| Crystal | Symmetry | Case | Method | Remark | Result |
|---|---|---|---|---|---|
| La3Zn2Ga | P4/mmm, tetragonal | Ag atom occupying a Zn lattice site (Ag_Zn), 1 out of 8 | AM05 | doubtful: it includes the strain energy of another functional's geometry | substitutional energy 0.12 eV |
| Hf6O | R-3, rhombohedral | neutral interstitial H (H_i), 28-atom supercell, O-rich conditions | hybrid DFT (HSE06) | doubtful: it includes the strain energy of another functional's geometry | formation energy -0.20 eV |